{"formula": "cristobalite-like boron phosphate", "xc": "GLLB-SC", "remark": "doubtful", "harmonic average of the effective mass of holes over crystal directions [m₀]": 2.831}
{"formula": "Zn6PAs3", "sg": "R-3m", "xc": "SevenNet-0 (machine-learned potential)", "cell volume per atom [Å³ per atom]": 21}
{"formula": "monoclinic ZnPbS2", "sg": "Cm", "case": "(010) biaxial strain, ε = -0.75%", "xc": "LDA", "m_e* [m₀]": 0.44}
{"formula": "rhombohedral gallium nitride", "sg": "R-3m", "xc": "PBE", "incompressibility [GPa]": 135, "expt.": "GaN (wurtzite, P63mc): bulk modulus = 195 GPa"}